r²SCAN+rVV10 predicts that BiIn2Te3 (space group Immm) has an avg. imaginary dielectric constant from band-to-band transitions (800–2500 nm) of 38.2, an average C_abs/V of a small sphere in water (λ = 700–1350 nm) of 4.2 μm² per μm³ and an average C_abs/V of a small sphere in water (λ = 400–700 nm) of 11.8 μm² per μm³.

r2SCAN gives a (11-1)-oriented Cs2SiSe4 surface (space group C2/m, no. 12) an E_vac − E_VBM of 4.4 eV.

r2SCAN predicts that orthorhombic bismuth metasilicate (space group Cmc2_1, no. 36) has a static relative permittivity of 36. In the lab, it shows a static permittivity of 30 (orthorhombic).

Slack's formula on r²SCAN's elastic constants gives BaZn2O3 (space group Immm, no. 71) a phonon thermal conductivity at T = 300 K (Slack model) of 7.67 W/m-K.

r²SCAN+U predicts that the (210) face of MgFeO(BO3) (space group Pnma, no. 62) has an E_vac − E_VBM of 6.3 eV.

G0W0 from r²SCAN gives A15 Nb3Bi a τe at 2 eV (G₀W₀) of 12.1 fs, a G₀W₀ IMFP for 2 eV electrons of 5.1 nm, a G₀W₀ IMFP for 5 eV electrons of 0.5 nm, a quasihole lifetime at 2 eV from one-shot GW of 5.1 fs and an inelastic scattering length of holes at 2 eV in the G0W0 approximation of 1.26 nm.

r2SCAN predicts that the (011) surface of HoPt4 (space group Imma) has a surface formation energy of 1.8 J m⁻².

r2SCAN gives CuNi3O6 (space group Cmmm) a magnetic moment of 0.1 μB per atom.

r²SCAN+DMFT at 600 K with a fixed double counting, paramagnetic, with an assumed rate for phonons gives Fe7Pt6 (space group R-3m, no. 166) a ρ(T = 600 K) calculated within DMFT of 90 micro-ohm cm and a DMFT thermopower in the paramagnetic state at 600 K of 2 μV/K.

PBEsol gives the (010) surface of Co2GeAs (space group P21/c) (no spin) an E_vac − EF of 4.7 eV.

Eliashberg theory (on r²SCAN's linear response, with PBEsol's spin-orbit correction) predicts that Ca3Ag6Sn5 (space group Immm) has a r2SCAN electronic specific heat coefficient γ, including any spin-orbit correction of 20.16 mJ/(mol K²), an anisotropic Eliashberg Tc (r2SCAN, with any spin-orbit correction) of 0.8 K, an EPC constant λ (r2SCAN, SOC-corrected where applicable) of 0.52, an isotropic Eliashberg Tc (r2SCAN, SOC-corrected where applicable) of 0.7 K, a clean-limit λL (r2SCAN, SOC-corrected where applicable) of 60 nm and a ξ0 (clean limit, r2SCAN + any SOC correction) of 737 nm.

r2SCAN predicts that MgTi2N3 (space group Immm, no. 71) has a magnetic moment of 0.0 μB per atom.

Meep, on r²SCAN predicts that ScHf4N5 (space group R-3m, no. 166) has a WGP extinction ratio at 365 nm of 2.2 dB and a wire-grid polarizer transmittance at 365 nm of 61 %.

r²SCAN+rVV10 predicts that Ga4As3P (space group P-43m) has a κL along a at 300 K (BTE, r2SCAN) of 39.45 W/m-K, a κ_lat,b (300 K, BTE, r2SCAN) of 39.45 W/m-K, a lattice thermal conductivity along [001] at 300 K obtained by solving the BTE with r2SCAN force constants of 39.45 W/m-K, a phonon mean free path at 50% cumulative lattice thermal conductivity at 300 K (BTE, r2SCAN) of 377.4 nm, a direction-averaged phonon thermal conductivity of the isotopically pure crystal at 300 K from the Boltzmann transport equation with r2SCAN of 40.16 W/m-K and a four-phonon scattering fraction for heat-carrying modes at 300 K from the Boltzmann transport equation with r2SCAN of 9.0 %.

HSE06 predicts that Zr3SnO8 (space group P1) has a calculated minimum direct band gap of 5.14 eV and a bandgap calculated with spin–orbit coupling (SOC) of 5.12 eV.

r²SCAN+rVV10 predicts that La3Sb2S (space group P-3m1, no. 164) has a formation energy of -1.8 eV/atom.